{"formula": "Ba5In2Bi6", "sg": "Pbam", "case": "(130) surface", "xc": "r²SCAN+rVV10", "vacuum work function [eV]": 3.54}
{"formula": "SrPd₂As₂", "sg": "I4/mmm", "xc": "r²SCAN+rVV10", "modulus of rigidity (G) [GPa]": 40, "Young's modulus (Y) [GPa]": 104}
{"formula": "SrCaGe", "sg": "Pnma", "case": "(001) face", "xc": "r2SCAN", "molecular CH₄ adsorption energy (DFT, r2SCAN) [eV]": -0.13}
{"formula": "TaV₂C₂", "sg": "R3̄m", "xc": "r2SCAN", "E_form [eV/atom]": -0.59}
{"formula": "Li₄F₃", "sg": "P4/nmm", "xc": "r2SCAN", "E_form [eV/atom]": -2.63}
{"formula": "NbZn3Ga3", "sg": "R-3m", "case": "(10-14) surface", "xc": "r2SCAN", "surface energy [J/m²]": 1.34}
{"formula": "In8AsP7", "sg": "F-43m", "xc": "HSE06", "magnetic moment [μ_B/atom]": 0.00}
{"formula": "MgAg6Al3", "sg": "P21/m", "xc": "r2SCAN", "E_form [eV/atom]": -0.08}
{"formula": "In₆Sn₇", "sg": "R3̄m", "case": "(112̄6) face", "xc": "RPBE", "remark": "relaxed again to a c axis 8% longer than its try's", "CO adsorption energy (RPBE) [eV]": 0.00, "COOH adsorption energy (RPBE) [eV]": 0.04, "difference in adsorption energies ΔΔE_ads(CO − COOH) at the RPBE level [eV]": -0.04}
{"formula": "FeRh₅Al₆", "sg": "Immm", "xc": "r2SCAN", "calculated electronic band gap [eV]": 0.00}
{"formula": "β-distrontium silicate", "sg": "P2₁/c", "case": "(010) face", "xc": "r2SCAN", "remark": "on (010), C next to Sr, H to O", "dissociative chemisorption energy of CH₄ with fragments on neighbouring sites at the r²SCAN level [eV]": 0.94}
{"formula": "Ca₇HgHf₁₂O₃₂", "sg": "Cm", "xc": "r2SCAN", "K0 [GPa]": 125}
{"formula": "Ni₂InSbO₆", "sg": "R3", "xc": "r2SCAN", "K0 [GPa]": 187}
{"formula": "HfTaGaC", "sg": "P6₃mc", "xc": "r2SCAN", "K0 [GPa]": 182}
{"formula": "Hf2Zr2O", "sg": "Cmce", "xc": "r2SCAN", "K0 [GPa]": 135}
{"formula": "Sn₅O₆", "sg": "P2₁/c", "xc": "r²SCAN+rVV10", "modulus of rigidity (G) [GPa]": 29, "Young's modulus (Y) [GPa]": 67}
{"formula": "2H-moly disulfide", "sg": "P6₃/mmc", "xc": "r²SCAN+rVV10", "E_form [eV/atom]": -0.99, "experiment": "formation enthalpy = -276 kJ/mol"}
{"formula": "Sb₂TeSe₂", "sg": "R3m", "case": "neutral Se monovacancy (V_Se), Se-rich limit", "xc": "r²SCAN+rVV10", "formation energy [eV]": 1.68}
{"formula": "NaLuTe₂", "sg": "R3̄m", "xc": "HSE06", "cell volume per atom [Å3/atom]": 30.8}
{"formula": "Sr2Ag16Hg", "sg": "R3m", "xc": "r2SCAN", "r2SCAN-calculated adsorption energy E_ads for H₂O [eV]": -0.83, "r2SCAN-calculated adsorption energy E_ads for NH₃ [eV]": -0.86, "E_ads(H₂O) − E_ads(NH₃) (r2SCAN) [eV]": 0.031}
{"formula": "CaNi3", "sg": "R-3m", "case": "(01-12) surface", "xc": "r2SCAN", "vacuum work function [eV]": 3.49}
{"formula": "CoTi₇(CO₃)₁₆", "sg": "P1̄", "case": "(1̄11) face", "xc": "r2SCAN", "remark": "may be polar", "surface energy [J/m²]": 0.43}
{"formula": "Ni₃Ir₂", "sg": "C2/m", "xc": "r2SCAN", "remark": "the magnetic order is undecided", "magnetic moment [μ_B/atom]": 0.18}
{"formula": "Cu₄ZnP₁₀", "sg": "R3m", "xc": "r2SCAN", "E_form [eV/atom]": -0.15}
{"formula": "PbZnC₈O₈N₁₂H₂₀Cl₄", "sg": "P1̄", "xc": "HSE06+D3", "calculated electronic band gap [eV]": 5.29}
{"formula": "Ti₆ZnGa", "sg": "Pm3̄", "xc": "r2SCAN", "K0 [GPa]": 116}
{"formula": "BaMg₂O₃", "sg": "Immm", "case": "Cl interstitial (Clᵢ)", "xc": "r²SCAN, against HSE06's band edges", "donor level below the CBM [eV]": 2.65, "depth ΔE of the deepest defect level from the closer of Ec and Ev [eV]": 2.24, "acceptor transition level relative to the valence band maximum [eV]": 2.24}
{"formula": "CaCd3S4", "sg": "P-43m", "xc": "the study of doping limits (r²SCAN+rVV10, against HSE06's band edges)", "n-type doping limit below the conduction band minimum [eV]": -0.29, "p-type dopability limit above the valence band edge [eV]": 0.46}
{"formula": "CaMgTi₂O₆", "sg": "P4₂/nmc", "xc": "r2SCAN", "E_form [eV/atom]": -3.31}
{"formula": "Y₃₁TiAg₃₂", "sg": "Im3̄m", "xc": "LDA", "magnetic moment [μ_B/atom]": 0.00}
{"formula": "zinc pyroarsenate", "sg": "C2/m", "xc": "r²SCAN+rVV10", "K0 [GPa]": 128}
{"formula": "AuAsSe", "sg": "Pnma", "xc": "HSE06", "calculated electronic band gap [eV]": 0.00}